First-principles data

DFT-r2SCAN gives FeGa4Al (I4/mcm) a real part of the dielectric constant at a wavelength of 633 nm of 2.1 and a dielectric loss factor ε″ at 633 nm wavelength of 35. DFT-r2SCAN predicts that hexagonal Hf3PdAu2Al3 (P-62m) has an average Bader volume per Hf atom of 14.4 Å3, an average Bader volume per Pd atom of 29.7 Å3, an average Bader volume per Au atom of 30.2 Å3 and an average Bader volume per Al atom of 9.1 Å3. DFT-r2SCAN predicts that Zr3Rh2Pd (P4/mmm) has a worst-axis resistivity scaling figure of merit ρ0 × λ of 12.8 ×10⁻¹⁶ Ω m². r2SCAN+rVV10 predicts that rhombohedral CsSmS2 (R-3m) has a compression modulus of 46 GPa. r2SCAN+rVV10 gives BaAgSn2S6 (C2/c) a ħω_p of 0.97 eV, an rms band velocity at the Fermi level of 1.71 ×10⁵ m/s, a product of electrical resistivity ρ and carrier mean free path λ of 95.0 ×10⁻¹⁶ Ω m², a smallest intraband plasma frequency of 0.80 eV, a ħω_p (max) of 1.19 eV and an electrical resistivity times electron mean free path (ρ·λ) for transport along the best axis of 66.2 ×10⁻¹⁶ Ω m². DFT-r2SCAN predicts that monoclinic ordered Mg0.5Hg0.5O (C2/c) has an energy offset between the first and second valence bands of 0.03 eV. DFT-r2SCAN gives tetragonal La3Pd2Si2N3 (I4/mmm) an absorptive part of the interband relative permittivity at 0.5 eV of 18, an absorptive part of the interband relative permittivity at 0.75 eV of 6.7, an absorptive part of the interband relative permittivity at 1 eV of 7.2, an absorptive part of the interband relative permittivity at 1.25 eV of 6.9, an absorptive part of the interband relative permittivity at 1.5 eV of 9.6 and an absorptive part of the interband relative permittivity at 2 eV of 5.2. DFT-HSE06 gives CeCr6S8 (R-3) a calculated Eg of 0.6 eV. DFT-r2SCAN gives Au4InP10 (R3m) a nearest-neighbour spacing d(P–P) of 2.18 Å, a shortest Au–P bond length of 2.38 Å and a shortest In–P bond length of 2.65 Å. DFT-r2SCAN predicts that rhombohedral CrSnSe3 (R-3) has a compression modulus of 64 GPa. DFT-r2SCAN predicts that the Mössbauer signal from 193Ir nuclei in tetragonal Fe4Ir15Pd (P4/mmm) has a site-averaged isomer shift δIS (rel. to Ir metal) of 0.31 mm/s. DFT-r2SCAN gives rhombohedral CaCu5In (R-3m) an orbital-resolved DOS at EF for Ca 3d (eV⁻¹ per Ca atom) of 0.35, an orbital-resolved DOS at EF for Cu 3d (eV⁻¹ per Cu atom) of 0.11, an orbital-resolved DOS at EF for In 5s (eV⁻¹ per In atom) of 0.060 and an orbital-resolved DOS at EF for In 5p (eV⁻¹ per In atom) of 0.75. DFT-r2SCAN predicts that Sc2CoAg (P4/mmm) has a magnetic moment per atom of 0.0 μ_B/atom. DFT-r2SCAN predicts that tetragonal Mg3Pd2In (P4/mmm) has a compression modulus of 73 GPa. DFT-r2SCAN gives orthorhombic TaFe2B (Cmcm) a compression modulus of 239 GPa. DFT-r2SCAN predicts that NiPdSb (P4/nmm) has a N(EF) with SOC of 0.67 per eV per atom. DFT-HSE06 predicts that trigonal TlPbCeBr6 (P-31c) has a magnitude of the largest Ce magnetic moment within atomic spheres of 0.99 μ_B. r2SCAN+U predicts that orthorhombic BaNi(SeO3)2 (Pnma) has an average Bader volume per Ba atom of 24.8 Å3, an average Bader volume per Ni atom of 8.9 Å3, an average Bader volume per Se atom of 14.2 Å3 and an average Bader volume per O atom of 14.3 Å3. r2SCAN+rVV10 gives orthorhombic Yb(OH)2Cl (Pnma) a number of electrons in occupied 1s states per H atom of 0.3, an occupied H 1s band center relative to the valence band maximum of -5.70 eV, a number of electrons in occupied 3p states per Cl atom of 5.5 and an occupied Cl 3p band center relative to the valence band maximum of -1.45 eV. DFT-r2SCAN gives tetragonal Sc5RuGa4 (P4/mmm) an absorptive part of the interband relative permittivity at 3 eV of 17 and an absorptive part of the interband relative permittivity at 5 eV of 9.9. DFT-r2SCAN gives CuMgVO4 (Cmcm) an effective electron mass in the c direction of 3.0 m0, a me* along a of 8.8 m0 and an electron effective mass me* along the b direction of 17 m0. DFT-r2SCAN gives tetragonal YZrAu4Zn2 (P4/mmm) a single-crystal elastic constant C11 of 153 GPa, a single-crystal elastic constant C12 of 97.3 GPa, a single-crystal elastic constant C13 of 110 GPa, a single-crystal elastic constant C33 of 140 GPa, a single-crystal elastic constant C44 of 1.9 GPa and a single-crystal elastic constant C66 of 9.0 GPa. r2SCAN+U+rVV10 gives FrCoCl3 (P63/mmc) a magnetic moment per atom of 0.0 μ_B/atom. r2SCAN+rVV10 gives monoclinic C12H15NO6 (P21) an average Bader charge of C of 0.43 e, an average Bader charge of H of 0.14 e, an average Bader charge of O of -1.01 e and an average Bader charge of N of -1.30 e.